Relaxed structures from a DFT study of randomly placed interstitial N atoms in ZrSi2 (Cmcm); 5.9 per 100 lattice sites

They can include metastable forms, forms that only their symmetry keeps from distorting, and reference structures, such as a clean host or a free molecule. Many lattices were held, and may come from another functional. Learned potentials proposed many of the starting structures, and made any amorphous part.

A periodic cell (12 N, 136 Si and 68 Zr atoms), relaxed in PBEsol with the lattice free:
216
Lattice="0.0019 -14.875 -0.0055 3.6329 -0.0058 -14.9564 14.5642 -0.0006 3.747" pbc="T T T"
Zr 3.634 -13.275 -13.999
Zr 7.309 -13.286 -14.008
Si 5.463 -11.231 -13.982
Si 3.643 -8.132 -13.994
N 5.451 -8.095 -14.007
Si 7.261 -8.101 -13.987
Zr 5.434 -5.836 -13.985
Si 7.263 -3.759 -13.971
Si 3.612 -3.749 -14.006
Si 5.43 -0.724 -13.97
N 3.633 -0.628 -14.007
N 7.409 -0.61 -13.956
Si 12.666 -13.939 -12.16
Si 10.911 -11.132 -12.151
Zr 9.057 -9.008 -12.165
Zr 12.747 -9.004 -12.166
Si 10.902 -6.691 -12.184
Si 12.769 -3.669 -12.174
Zr 10.974 -1.504 -12.17
Si 5.487 -14.069 -12.051
Si 9.161 -14.013 -12.075
Si 3.652 -11.17 -12.133
Si 7.287 -11.181 -12.126
Si 3.567 -6.616 -12.085
Si 7.305 -6.584 -12.075
Si 5.437 -3.726 -12.096
Si 9.11 -3.685 -12.13
Zr 14.669 -1.58 -12.105
Zr 5.489 -9.064 -12.024
Zr 3.634 -1.598 -12.009
Zr 7.25 -1.589 -12.021
Zr 12.727 -5.841 -10.453
Si 10.891 -8.282 -10.361
Si 14.625 -8.289 -10.361
Zr 3.643 -13.339 -10.276
Zr 7.311 -13.326 -10.256
Zr 14.543 -13.255 -10.288
Si 5.477 -11.208 -10.265
Si 9.108 -11.158 -10.287
Si 16.393 -11.153 -10.293
Si 12.744 -11.136 -10.292
Si 3.67 -8.314 -10.323
Si 7.303 -8.209 -10.271
Zr 5.42 -5.905 -10.27
Zr 9.157 -5.863 -10.291
Zr 16.343 -5.882 -10.255
Si 7.288 -3.752 -10.259
Si 14.564 -3.775 -10.271
Si 10.949 -3.684 -10.304
Si 9.146 -0.775 -10.269
Si 12.674 -0.676 -10.26
Zr 10.926 -13.268 -10.248
Si 3.592 -3.767 -10.24
Si 5.462 -0.802 -10.213
Si 16.402 -0.709 -10.234
N 14.442 -0.596 -10.236
N 12.731 -6.761 -8.453
Si 7.322 -6.67 -8.465
Si 10.938 -6.727 -8.465
Si 14.515 -6.748 -8.459
Si 12.755 -3.629 -8.451
Si 5.474 -14.113 -8.415
Si 9.119 -14.127 -8.399
Si 3.659 -11.219 -8.428
Si 7.294 -11.177 -8.41
Si 10.917 -11.175 -8.396
Si 14.573 -11.173 -8.414
Zr 5.478 -9.063 -8.439
Zr 12.743 -9.058 -8.417
Zr 9.113 -9.034 -8.426
Zr 16.421 -9.037 -8.426
Si 3.66 -6.772 -8.425
Si 5.461 -3.72 -8.422
Si 9.126 -3.7 -8.437
Si 16.379 -3.705 -8.382
Zr 3.635 -1.583 -8.386
Zr 7.317 -1.575 -8.423
Zr 10.951 -1.531 -8.398
Si 16.369 -14.063 -8.317
Si 12.699 -14.018 -8.331
Zr 14.607 -1.545 -8.291
Zr 5.507 -5.89 -6.687
Zr 9.167 -5.867 -6.658
Zr 3.65 -13.346 -6.572
Zr 7.297 -13.324 -6.57
Si 1.826 -11.226 -6.587
Si 16.394 -11.197 -6.557
Si 3.673 -8.425 -6.579
Si 10.882 -8.372 -6.572
Si 14.596 -8.381 -6.585
Si 7.275 -8.275 -6.626
Zr 16.232 -5.885 -6.62
Si 3.652 -3.775 -6.572
Si 7.302 -3.735 -6.565
Si 10.921 -3.689 -6.55
Si 1.784 -0.786 -6.577
Si 5.492 -0.791 -6.587
Zr 10.899 -13.31 -6.524
Zr 14.55 -13.32 -6.534
Si 5.466 -11.197 -6.54
Si 9.092 -11.176 -6.539
Si 12.735 -11.185 -6.549
Zr 12.71 -5.832 -6.493
Si 14.521 -3.714 -6.522
Si 9.096 -0.793 -6.539
Si 12.723 -0.765 -6.515
Si 16.385 -0.793 -6.463
Zr 1.794 -5.876 -6.442
Si 1.8 -14.064 -4.76
Si 5.494 -14.073 -4.758
Zr 1.817 -9.095 -4.819
Zr 3.639 -1.589 -4.842
Si 9.084 -14.101 -4.694
Si 12.721 -14.098 -4.676
Si 16.382 -14.104 -4.67
Si 3.64 -11.207 -4.707
Si 7.269 -11.186 -4.689
Si 10.909 -11.186 -4.665
Si 14.558 -11.204 -4.69
Zr 5.438 -9.077 -4.668
Zr 9.066 -9.082 -4.657
Zr 12.739 -9.093 -4.678
Zr 16.398 -9.11 -4.692
N 9.061 -6.857 -4.669
N 12.728 -6.896 -4.651
N 5.418 -6.827 -4.671
Si 10.875 -6.79 -4.65
N 16.463 -6.848 -4.656
Si 3.667 -6.721 -4.742
Si 7.262 -6.743 -4.689
Si 1.822 -3.696 -4.669
Si 5.461 -3.688 -4.7
Si 9.086 -3.68 -4.684
Si 12.719 -3.651 -4.651
Zr 7.242 -1.56 -4.694
Zr 14.539 -1.557 -4.661
Zr 10.89 -1.545 -4.663
Si 14.582 -6.797 -4.647
Si 16.343 -3.692 -4.645
Si 1.836 -0.744 -2.858
Zr 3.654 -13.307 -2.823
Zr 7.27 -13.289 -2.836
Zr 10.902 -13.308 -2.81
Zr 14.552 -13.335 -2.832
Si 1.809 -11.247 -2.847
Si 5.445 -11.157 -2.797
Si 9.084 -11.171 -2.793
Si 12.739 -11.182 -2.803
Si 3.605 -8.157 -2.767
N 1.813 -8.119 -2.831
Zr 1.849 -5.844 -2.791
Si 3.677 -3.779 -2.835
Si 7.288 -3.698 -2.779
Si 10.887 -3.732 -2.816
Si 14.552 -3.712 -2.77
Si 9.032 -0.76 -2.84
Si 12.736 -0.771 -2.83
N 3.669 -0.699 -2.835
Si 5.462 -0.747 -2.818
Si 10.914 -8.284 -2.706
Si 14.559 -8.283 -2.747
Si 7.236 -8.249 -2.697
Zr 9.085 -5.86 -2.695
Zr 12.72 -5.853 -2.725
Zr 5.549 -5.834 -2.699
Zr 10.886 -1.559 -1.089
Si 1.804 -13.991 -0.965
Si 5.528 -13.977 -0.954
Si 9.055 -14.036 -1.006
Si 12.749 -14.037 -1.011
Si 14.571 -11.19 -0.973
Si 7.255 -11.132 -0.952
Si 3.633 -11.194 -0.947
Si 10.922 -11.153 -0.94
Zr 1.813 -9.103 -0.926
Zr 5.364 -8.99 -0.912
Zr 9.081 -9.012 -0.914
Zr 12.773 -9.023 -0.922
Si 7.287 -6.655 -0.858
Si 10.913 -6.667 -0.892
Si 14.525 -6.592 -0.945
Si 3.707 -6.495 -0.907
Si 1.788 -3.716 -0.929
Si 5.437 -3.671 -0.906
Si 9.084 -3.688 -0.914
Si 12.719 -3.681 -0.938
Zr 3.538 -1.587 -0.869
Zr 7.243 -1.512 -0.913
Zr 14.547 -1.531 -0.93
Zr 14.558 -13.32 0.905
Zr 7.281 -13.245 0.924
Zr 10.913 -13.248 0.929
Si 12.769 -11.152 0.926
Si 5.458 -11.137 0.932
Si 9.093 -11.122 0.93
Si 7.246 -8.225 0.939
Si 10.953 -8.215 0.938
Si 14.575 -8.127 0.914
Zr 12.739 -5.86 0.928
Si 10.931 -3.77 0.912
Si 14.557 -3.715 0.915
Si 9.093 -0.683 0.919
Si 12.718 -0.718 0.88
N 10.889 -0.65 0.91
Zr 9.107 -5.863 0.966
Zr 5.465 -5.836 0.976
Si 7.284 -3.697 0.95
Si 5.549 -0.679 0.969
Zr 14.548 -1.559 2.669
Si 12.764 -13.966 2.781
Si 14.58 -11.188 2.806
Si 10.949 -11.128 2.797
Zr 12.852 -8.989 2.784
Si 10.954 -6.673 2.779
Si 14.503 -6.514 2.816
Si 12.772 -3.722 2.799

A periodic cell (12 N, 136 Si and 68 Zr atoms), relaxed in PBEsol with the lattice free:
216
Lattice="3.6336 0.0104 -14.9866 14.5423 -0.0047 3.7486 0.0026 -14.8691 3.7579" pbc="T T T"
Si 5.496 -0.832 -14.021
Zr 3.616 -1.591 -12.317
Si 3.641 -11.083 -12.172
Zr 5.473 -8.964 -12.151
Si 3.618 -6.68 -12.176
Si 7.233 -6.589 -12.223
Si 5.427 -3.731 -12.194
Si 9.085 -3.71 -12.168
Zr 7.23 -1.581 -12.16
Zr 10.902 -1.575 -12.147
Zr 7.223 -13.312 -10.278
Si 9.101 -11.255 -10.308
Si 5.446 -11.128 -10.287
Si 3.631 -8.225 -10.304
Si 7.266 -8.139 -10.312
N 9.045 -8.143 -10.33
Si 10.854 -8.097 -10.324
Zr 5.416 -5.872 -10.331
Zr 9.066 -5.822 -10.302
Zr 12.734 -5.843 -10.295
Si 3.615 -3.781 -10.304
Si 7.233 -3.736 -10.328
Si 10.901 -3.699 -10.292
Si 14.552 -3.729 -10.282
Si 9.062 -0.769 -10.333
Si 12.733 -0.792 -10.291
Si 16.309 -0.802 -10.275
N 3.6 -0.676 -10.296
Si 5.382 -0.742 -10.339
Zr 3.627 -13.254 -10.155
Zr 12.607 -9.038 -8.556
Zr 7.181 -1.598 -8.601
Si 5.483 -14.091 -8.457
Zr 5.524 -8.949 -8.45
Si 14.579 -6.586 -8.472
Si 9.06 -3.704 -8.453
Zr 10.87 -1.56 -8.465
Si 9.083 -14.105 -8.417
Si 12.761 -14.123 -8.399
Si 7.298 -11.154 -8.436
Si 10.917 -11.232 -8.438
Si 3.636 -11.076 -8.442
Si 14.524 -11.142 -8.417
Zr 9.194 -9.075 -8.384
Zr 16.333 -8.983 -8.418
Si 3.621 -6.652 -8.45
Si 7.19 -6.503 -8.447
Si 10.939 -6.526 -8.447
Si 5.425 -3.735 -8.437
Si 12.716 -3.708 -8.429
Si 16.359 -3.74 -8.431
Zr 14.566 -1.574 -8.427
Zr 3.623 -1.585 -8.263
Zr 7.265 -13.316 -6.582
Zr 10.929 -13.341 -6.554
Zr 14.572 -13.306 -6.572
Zr 3.62 -13.226 -6.617
Si 12.71 -11.205 -6.553
Si 5.48 -11.137 -6.589
Si 16.364 -11.13 -6.552
Si 3.632 -8.201 -6.611
Si 14.569 -8.178 -6.555
Si 7.263 -8.097 -6.584
N 12.816 -8.082 -6.573
Zr 5.426 -5.87 -6.555
Zr 16.351 -5.883 -6.559
Zr 9.088 -5.828 -6.576
Zr 12.747 -5.829 -6.554
Si 7.247 -3.774 -6.601
Si 10.912 -3.721 -6.589
Si 14.552 -3.726 -6.563
Si 12.711 -0.766 -6.623
Si 1.795 -0.689 -6.596
Si 5.494 -0.705 -6.61
N 7.274 -0.689 -6.569
Si 9.071 -0.73 -6.628
Si 16.362 -0.729 -6.565
Si 9.09 -11.242 -6.525
Si 10.959 -8.15 -6.516
N 9.04 -8.062 -6.513
Si 3.634 -3.749 -6.53
Zr 5.492 -8.976 -4.853
Zr 10.872 -1.576 -4.807
Zr 14.527 -1.576 -4.8
Si 12.737 -14.092 -4.702
Si 16.296 -14.068 -4.715
Si 5.457 -13.986 -4.734
Si 9.101 -14.037 -4.749
Si 10.904 -11.177 -4.659
Si 3.653 -11.084 -4.739
Si 7.263 -11.149 -4.693
Si 14.527 -11.141 -4.693
Zr 1.849 -8.956 -4.687
Zr 16.323 -8.972 -4.693
Si 3.606 -6.643 -4.727
Si 7.252 -6.526 -4.674
Si 1.816 -3.732 -4.67
Si 5.495 -3.72 -4.662
Si 9.115 -3.746 -4.688
Si 12.709 -3.704 -4.69
Si 16.349 -3.726 -4.668
Zr 3.693 -1.579 -4.681
Zr 12.683 -9.021 -4.567
Si 10.915 -6.604 -4.612
Si 14.58 -6.622 -4.624
Zr 7.388 -1.637 -4.636
Zr 9.087 -9.024 -4.548
Zr 3.625 -13.218 -2.993
Zr 7.244 -13.284 -2.806
Zr 10.901 -13.322 -2.812
Zr 14.535 -13.271 -2.822
Si 5.45 -11.17 -2.826
Si 9.088 -11.2 -2.789
Si 12.711 -11.163 -2.777
Si 1.848 -11.103 -2.829
Si 16.342 -11.096 -2.817
Si 3.648 -8.207 -2.812
Si 7.197 -8.152 -2.833
Si 10.907 -8.186 -2.765
Si 14.545 -8.201 -2.775
N 5.415 -8.133 -2.778
Zr 1.83 -5.895 -2.798
Zr 9.093 -5.877 -2.798
Zr 12.746 -5.87 -2.804
Zr 16.356 -5.879 -2.795
Zr 5.426 -5.84 -2.783
Si 7.291 -3.789 -2.767
Si 10.911 -3.768 -2.806
Si 14.544 -3.754 -2.815
Si 3.625 -3.731 -2.806
Si 1.854 -0.886 -2.787
Si 9.13 -0.71 -2.767
Si 12.745 -0.711 -2.82
N 7.202 -0.644 -2.768
N 10.932 -0.621 -2.82
N 14.579 -0.611 -2.785
Si 5.431 -0.76 -2.715
Zr 9.029 -9.017 -1.08
N 3.64 -14.167 -0.958
Si 12.739 -14.054 -1.011
Si 16.339 -13.948 -0.987
Si 10.945 -6.61 -0.963
Si 1.883 -14.084 -0.898
Si 5.378 -14.015 -0.906
Si 9.112 -13.982 -0.938
Si 7.256 -11.158 -0.933
Si 3.659 -11.078 -0.942
Si 10.885 -11.142 -0.897
Si 14.549 -11.111 -0.922
Zr 1.854 -8.96 -0.947
Zr 12.7 -8.989 -0.916
Si 14.543 -6.668 -0.908
Si 3.604 -6.62 -0.877
Si 7.276 -6.574 -0.92
Si 1.842 -3.759 -0.934
Si 5.471 -3.721 -0.915
Si 9.112 -3.73 -0.904
Si 12.727 -3.742 -0.917
Zr 3.661 -1.604 -0.897
Zr 7.327 -1.597 -0.798
Zr 10.93 -1.603 -0.837
Zr 14.516 -1.623 -0.807
Zr 5.497 -8.993 -0.737
Zr 14.575 -13.227 0.944
Si 5.432 -11.212 0.947
Si 1.844 -11.109 0.94
Si 12.728 -11.129 0.948
Si 14.543 -8.236 0.944
Zr 1.793 -5.883 0.943
Zr 7.234 -13.308 0.966
Zr 10.937 -13.263 0.967
Si 9.081 -11.209 0.956
Si 3.607 -8.177 0.951
Si 10.908 -8.222 0.951
Si 7.366 -8.13 0.963
N 9.143 -8.129 0.958
Zr 5.453 -5.859 0.953
Zr 12.713 -5.913 0.961
Zr 9.126 -5.835 0.959
Si 14.543 -3.791 0.966
Si 3.629 -3.737 0.951
Si 7.276 -3.734 0.979
Si 10.934 -3.736 0.972
Si 12.698 -0.857 0.96
Si 5.444 -0.816 0.987
Si 9.124 -0.82 1.016
Zr 3.58 -13.288 1.136
Zr 5.504 -9.021 2.646
Si 7.271 -11.188 2.823
Si 10.902 -11.159 2.844
Si 3.64 -11.133 2.846
Si 14.559 -11.096 2.802
Zr 12.696 -8.982 2.821
Si 14.543 -6.693 2.813
Si 7.28 -6.524 2.817
Si 12.711 -3.77 2.83
Si 9.1 -3.722 2.836
Zr 14.543 -1.653 2.831
Si 1.777 -14.163 2.861
Si 5.403 -14.079 2.939
Si 9.109 -14.079 2.925
Si 12.762 -14.087 2.895
Si 10.943 -6.645 2.875
Zr 10.925 -1.604 2.855
Zr 9.064 -9.041 2.989
Zr 14.608 -13.254 4.569
Zr 7.277 -13.376 4.722
Zr 10.964 -13.334 4.728
Si 9.099 -11.241 4.695
Si 12.744 -11.134 4.687
Si 10.906 -8.191 4.72
Si 14.545 -8.237 4.69
Zr 12.744 -5.894 4.688
Si 14.537 -3.767 4.683
N 14.541 -14.226 6.577
Si 12.763 -14.131 6.57

A periodic cell (12 N, 136 Si and 68 Zr atoms), relaxed in PBEsol with the lattice free:
216
Lattice="3.6361 0.015 -14.9947 -14.5699 0.0025 -3.7549 -3.6408 14.8284 -0.0163" pbc="T T T"
Zr -12.665 8.961 -17.987
Zr -11.038 1.624 -17.917
Si -9.149 3.72 -17.801
Si -10.919 6.57 -17.809
Si -10.912 11.064 -17.8
Si -12.681 14.078 -17.835
N -10.939 14.123 -17.823
Zr -9.149 8.934 -17.634
Si -5.467 11.088 -15.963
Zr -7.338 13.206 -15.96
Zr -3.602 13.217 -15.957
N -10.863 0.637 -15.946
N -3.705 0.627 -15.945
Si -9.103 0.744 -15.86
Si -5.466 0.745 -15.88
Si -1.849 0.687 -15.943
Si -7.292 3.74 -15.926
Si -10.938 3.756 -15.923
Si -3.635 3.772 -15.922
Zr -12.752 5.851 -15.922
Zr -9.12 5.864 -15.912
Zr -5.464 5.874 -15.894
Zr -1.849 5.894 -15.942
N -12.752 8.12 -15.937
Si -10.972 8.173 -15.88
Si -7.279 8.194 -15.886
Si -3.652 8.213 -15.909
Si -9.15 11.107 -15.902
Si -12.705 11.152 -15.906
Zr -14.514 13.234 -15.883
Zr -10.925 13.23 -15.762
Zr -7.272 1.57 -14.064
Zr -0.001 1.637 -14.066
Si -9.121 3.721 -14.062
Si -5.435 3.726 -14.058
Si 1.807 3.761 -14.089
Si -0.018 6.599 -14.099
Si -7.303 11.061 -14.094
Si -3.631 11.1 -14.07
Si -5.484 13.871 -14.101
Zr -3.528 1.613 -13.958
Si -12.744 3.738 -14.029
Si -1.797 3.778 -14.039
Si -10.902 6.611 -13.991
Si -7.289 6.644 -14.042
Si -3.633 6.67 -14.043
Zr -9.143 8.931 -14.041
Zr -5.458 8.961 -14.046
Zr -1.779 8.967 -14.033
Si -14.538 11.116 -14.044
Si -10.934 11.099 -14.003
Si 0.055 11.09 -14.012
Si -1.768 13.887 -14.045
Si -9.142 14.021 -13.994
Zr -10.953 1.593 -13.944
Zr -12.747 8.98 -13.883
Si -12.695 14.014 -13.947
Zr -7.282 13.203 -12.325
N -0.026 0.635 -12.152
Si -1.795 0.708 -12.179
Si 1.848 0.698 -12.16
Si -9.081 0.805 -12.168
Si -5.456 0.842 -12.228
Si -10.92 3.743 -12.175
Si -7.269 3.723 -12.21
Si -3.619 3.777 -12.175
Si 0.001 3.796 -12.156
Zr -12.743 5.883 -12.176
Zr -9.09 5.862 -12.18
Zr -5.461 5.884 -12.195
Zr -1.796 5.914 -12.176
Si -7.29 8.207 -12.198
Si -3.619 8.222 -12.19
Si 0.041 8.217 -12.181
Si -9.094 11.095 -12.188
Si -5.472 11.09 -12.203
Si -1.802 11.123 -12.179
Zr -3.672 13.217 -12.196
Zr -14.568 13.29 -12.187
Si -10.914 8.189 -12.141
Si -12.756 11.142 -12.147
Zr -10.879 13.277 -12.121
Si -14.556 6.576 -10.367
Si -16.384 14.071 -10.376
Zr -10.92 1.609 -10.329
Zr -7.256 1.604 -10.325
Zr -3.601 1.645 -10.302
Si -12.749 3.745 -10.317
Si -9.091 3.729 -10.331
Si -5.457 3.763 -10.335
Si -1.787 3.767 -10.294
Si -10.929 6.636 -10.32
Si -3.639 6.647 -10.344
Si -0.021 6.624 -10.262
Si -7.283 6.659 -10.342
Zr -12.794 8.962 -10.324
Zr -9.102 8.952 -10.33
Zr -5.478 8.965 -10.345
Zr -1.775 8.977 -10.339
Si -14.604 11.137 -10.325
Si -10.921 11.081 -10.321
Si -7.306 11.067 -10.314
Si -3.651 11.111 -10.341
Si -5.539 14.047 -10.26
Si -12.745 14.108 -10.346
Si -9.066 14.129 -10.328
N -7.293 14.174 -10.321
Zr 0.051 1.634 -10.189
Si -1.832 14.017 -10.238
Zr -10.883 13.258 -8.617
Si -12.726 0.835 -8.522
Si -9.126 0.863 -8.516
Si -10.933 3.734 -8.456
Si -7.286 3.747 -8.472
Si -3.654 3.759 -8.457
Zr -12.747 5.855 -8.468
Zr -9.111 5.865 -8.486
Zr -5.477 5.889 -8.476
Si -14.607 8.142 -8.499
Si -10.924 8.184 -8.483
Si -7.312 8.19 -8.474
Si -3.643 8.209 -8.538
Si -5.502 11.138 -8.481
Si -1.827 11.149 -8.484
Si -12.746 11.16 -8.482
Zr -14.566 13.331 -8.489
Zr -3.706 13.3 -8.481
Si 1.817 0.792 -8.385
Si -5.467 0.897 -8.45
Si -1.802 0.89 -8.39
Si -0.001 3.757 -8.412
Zr -1.833 5.886 -8.434
Si -0.032 8.179 -8.421
Si -9.133 11.082 -8.427
Zr -7.39 13.241 -8.295
Zr -12.786 8.974 -6.762
Si -3.67 6.636 -6.655
Zr -5.437 8.974 -6.713
Zr -1.889 9.007 -6.695
Si -16.411 14.124 -6.659
Si -12.722 14.123 -6.656
Zr -10.938 1.597 -6.609
Zr -7.304 1.648 -6.6
Zr -3.673 1.611 -6.597
Zr -0.003 1.603 -6.556
Si -12.745 3.721 -6.577
Si -9.14 3.743 -6.597
Si -1.839 3.733 -6.579
Si -5.476 3.763 -6.604
Si -14.55 6.527 -6.598
Si -10.901 6.607 -6.638
Si -7.339 6.594 -6.641
Zr -9.127 8.93 -6.553
Si -14.569 11.117 -6.637
Si -10.956 11.064 -6.567
Si -3.669 11.135 -6.646
Si -5.517 14.126 -6.603
N -10.947 14.165 -6.589
Si -7.288 11.079 -6.534
Si -9.169 14.115 -6.544
Zr -14.567 13.328 -4.943
Zr -3.646 13.293 -4.891
Si -1.881 0.854 -4.751
Si -12.767 0.881 -4.709
Si -9.136 0.875 -4.719
Si -5.456 0.858 -4.7
Si -14.578 3.733 -4.733
Si -10.91 3.711 -4.669
Si -0.008 3.733 -4.71
Si -7.311 3.753 -4.725
Si -3.665 3.751 -4.731
Zr -12.715 5.814 -4.693
Zr -1.842 5.839 -4.719
Zr -9.132 5.864 -4.699
Zr -5.494 5.859 -4.716
Si -14.467 8.12 -4.73
N -12.689 8.098 -4.708
N -5.566 8.084 -4.717
N -1.816 8.093 -4.69
Si -10.926 8.176 -4.696
Si -7.337 8.167 -4.7
Si -3.676 8.183 -4.698
Si -9.135 11.12 -4.682
Si -16.349 11.178 -4.68
Si -12.79 11.172 -4.711
Si -5.434 11.175 -4.705
Si -1.841 11.2 -4.724
Zr -7.29 13.281 -4.706
Zr -10.983 13.249 -4.559
Zr -7.273 1.611 -2.924
Zr -3.702 1.635 -2.914
Zr -0.039 1.61 -2.872
Si -9.098 14.022 -2.891
Si -5.386 14.024 -2.898
Si -12.829 14.051 -2.864
Zr -10.941 1.583 -2.787
Si -9.1 3.726 -2.796
Si -5.485 3.739 -2.848
Si -1.854 3.74 -2.847
Si -7.338 6.607 -2.767
Si -3.656 6.602 -2.775
Zr -9.115 8.927 -2.828
Si -10.962 11.049 -2.825
Si -7.273 11.083 -2.84
Si -3.623 11.067 -2.811
N -3.618 14.15 -2.837
Si -10.898 6.598 -2.748
Zr -5.424 8.966 -2.712
Zr -1.81 8.975 -2.677
N -3.594 0.617 -0.97
Si -1.825 0.706 -0.952
Si -3.651 3.802 -0.972
Zr -1.811 5.873 -0.967
Si -3.646 8.167 -0.908
Si -5.417 11.104 -0.915
Zr -3.562 13.243 -0.797
